Q: What does HSE06 give for the (110) surface of ScCrO4 in I41/amd (4.8 Å film)?
A: The calculated band gap is 2.45 eV.